DFT results

Within r2SCAN, tetragonal Sr2BiO2 (I4/mmm) is found to have a density of 5.858 g/cc, an average nearest-neighbor distance of 2.668 Å, a unit-cell parameter a of 4.430 Å, a lattice constant c of 12.02 Å and an average O-site bond length (4 nearest neighbors) of 2.402 Å.

Within rVV10, orthorhombic ErSBr (Pmmn) is found to have a density of 5.371 g/cc, an average nearest-neighbor distance of 2.752 Å, a b-axis lattice constant of 5.375 Å and an average Er-site bond length (6 nearest neighbors) of 2.762 Å. Experimentally, it has a density of 5.39 g/cm³ (FeOCl type, X-ray density).

Within r2SCAN, trigonal CdSe (P3121) is found to have a density of 6.271 g/cc, an average nearest-neighbor distance of 2.645 Å, a unit-cell parameter a of 4.209 Å, a lattice constant c of 9.908 Å and an average Se-site bond length (4 nearest neighbors) of 2.696 Å. Experimentally, CdSe (P63mc) has a density of 5.74 g/cm³ (300 K).

Within r2SCAN, K2AgRhF6 (Fm-3m) is found to have a density of 4.213 g/cc, an average nearest-neighbor distance of 2.231 Å, a unit-cell parameter a of 8.596 Å and a mean K–neighbor distance (12 nearest neighbors) of 3.044 Å.